Calculated properties

Ti2Y2Si2O11 in P2_1/c, No. 14 by r2SCAN meta-GGA -> G-modulus 49 GPa, Young modulus 129 GPa
ScGeTe3 in P2_1/m, No. 11 by r²SCAN+rVV10 -> G-modulus 10 GPa, Young modulus 28 GPa
InPtTh in P-62m, No. 189 by r2SCAN meta-GGA -> G-modulus 48 GPa, Young modulus 127 GPa
Mo9Al10FeO30 in P1, No. 1 by r²SCAN+U -> G-modulus 62 GPa, Young modulus 160 GPa
BiLa3N in P6_3/mmc, No. 194 by r²SCAN+rVV10 -> G-modulus 28 GPa, Young modulus 74 GPa
Sn6TiO8 in F-43m, No. 216 by r2SCAN meta-GGA -> G-modulus 17 GPa, Young modulus 44 GPa
ZnSeO3 in Pbca, No. 61 by r2SCAN meta-GGA -> G-modulus 27 GPa, Young modulus 69 GPa
In7YO12 in R-3, No. 148 by r2SCAN meta-GGA -> G-modulus 66 GPa, Young modulus 176 GPa